When Mn4SbAs3 [P-6m2] is calculated with DFT (PBEsol) (remark: doubtful: it includes the strain energy of another functional's geometry), the mixing enthalpy with respect to P63/mmc MnSb and P63/mmc MnAs is 29.94 meV atom⁻¹.